At the PBEsol ΔSCF on r2SCAN+rVV10 geometries level, an Al atom (in CH3AlCl; bonded to C and Cl, and to 2 O of the surface) of reacted AlMe2Cl (split into CH3AlCl (on O) and CH3 (on O)) on bare non-crystalline InGaZnO4 (coverage = 0.86/nm2) (remark: not checked against measurements; one small patch, and a learned potential made the glass; other products may be lower) shows a core-level Al 2p3/2 binding-energy shift (relative to Al bonded to 2 C and Cl in gaseous AlMe2Cl) of -0.83 eV.

According to HSE06-D3(BJ)//r2SCAN+rVV10, the reaction O-H* + SiHCl3 → O-SiHCl2* + HCl on methylated amorphous SiO2 (a model of SiOCH), with 2.8 Si-CH3 and 1.4 OH per nm² (1.45 nm² cell) (remark: r2SCAN+rVV10 missed its lab check on barriers; a higher saddle may lie on the way; one patch of a glass that a learned potential made; the slab may have a lower form) has an activation barrier (from the adsorbed state) of 0.96 eV and a transition-state energy (relative to the separated reactants) of 0.33 eV.